Simulation summary

CCHC(C)CH(C)O on Ru(10-11) was studied in rev-vdW-DF2 (remark: this method missed its lab check), where its formation energy (against CH4(g), H2O(g) and H2(g)) equals 6.12 eV.
Within r2SCAN+rVV10, MoO2Cl2 adsorbed on a full inhibitor layer of methanesulfonic acid (bound by MeSO3H + OH* → CH3SO3* + H2O; 3.4 per nm²), less one molecule per cell, on amorphous SiO2 with 4.1 OH per nm² (1.45 nm² cell) (remark: one patch of a glass that a learned potential made; the slab has a lower form) is found to have a shortest distance from the molecule's Mo to an inhibitor's O of 3.03 Å, a height of the precursor's Mo above the undisturbed layer's top heavy atom of -0.4 Å and a net Bader charge of the adsorbed molecule of 0.00 e.
Within ωB97X-D3(BJ), gaseous CHF2Cl⁻ (doublet, in loosely held pieces, anion of: chlorodifluoromethane) is found to have a zero-point energy of 0.532 eV, a lowest harmonic wavenumber of 80 cm-1 and a highest harmonic wavenumber of 2919 cm-1.
the surface reaction CH₂OH_ads → CHOH_ads + H_ads on Al₃Sc(111), Al/Sc termination was studied in harmonic transition-state theory on r2SCAN+rVV10//rev-vdW-DF2 (remark: the same calculation in rev-vdW-DF2 missed its lab check on barriers), where its log10 of the forward rate constant in s⁻¹ (200 °C) equals 1.0, its log10 of the forward rate constant in s⁻¹ (300 °C) equals 3.1, its log10 of the forward rate constant in s⁻¹ (400 °C) equals 4.6 and its log10 of the backward rate constant in s⁻¹ (300 °C, per site at unit coverages) equals 0.9.